Computed values

crystal; case; functional; remark; ΔE_rxn (vs. free molecule + empty glass, negative = favourable) [eV]
OSG (SiCOH) with a Si-CH2-Si to Si-O-Si ratio of 1:3 (Si32C16O48H32 cell); reaction Si-O + HBr → Si-Br + H-O of one molecule with one Si-O bond, mean of representative bonds, n = 3; rev-vdW-DF2 on r2SCAN+rVV10 geometries; "the same calculation in r2SCAN+rVV10 missed its lab check on reaction energies; the glass is a bond-switching model; at some sites the attacked bond doesn't fully break"; 1.05